Simulation summary

Formula  System  Functional  Remark  Log10 of the rate constant in cm³ molecule⁻¹ s⁻¹ (100 °C, high-pressure limit)  Log10 of the rate constant in cm³ molecule⁻¹ s⁻¹ (200 °C, high-pressure limit)  Log10 of the rate constant in cm³ molecule⁻¹ s⁻¹ (300 °C, high-pressure limit)  Log10 of the rate constant in cm³ molecule⁻¹ s⁻¹ (400 °C, high-pressure limit)
homogeneous gas-phase silylation step RhCl(PF3)2 + SiH2Cl2 → Rh(SiHCl2)(PF3)2 + HCl  -  transition-state theory with Eckart tunneling on PW6B95-D3(BJ)//ωB97X-D3(BJ)  not checked against measurements; overstated, as the saddle lies below the reactants  -14.4  -14.5  -14.6  -14.6
oxidative-addition channel of the gas-phase Rh(acac)(CO) + CH4 reaction leading to RhH(acac)(CH3)(CO)  acac: acetylacetonate  transition-state theory with Eckart tunneling on r2SCAN-D4//ωB97X-D3(BJ)  the same calculation in ωB97M-V missed its lab check on rates; overstated, as the saddle lies below the reactants; may be far slower at low pressure  -9.3  -9.3  -9.6  -9.9